Task: estimate the DFT-PBEsol result for SrScSn [P4/nmm].
Answer: product of resistivity and electron mean free path in the ab plane 19.86 10⁻¹⁶ Ω m², product of resistivity and electron mean free path along the c direction 29.99 10⁻¹⁶ Ω m², Poisson's ratio (Voigt–Reuss–Hill average) 0.280, isotropic aggregate V<sub>P</sub> 3.872 km/s, polycrystalline shear wave velocity 2.142 km/s and Debye temperature from elastic constants 227.4 K

Q: What does DFT-PBEsol give for YSc<sub>2</sub>Au<sub>3</sub> [P4/mmm]?
A: The product of resistivity and electron mean free path in the ab plane is 9.011 10⁻¹⁶ Ω m², the product of resistivity and electron mean free path along the c direction is 19.43 10⁻¹⁶ Ω m², the Poisson's ratio (Voigt–Reuss–Hill average) is 0.340, the isotropic aggregate V<sub>P</sub> is 3.891 km/s, the polycrystalline shear wave velocity is 1.914 km/s and the Debye temperature from elastic constants is 235.8 K.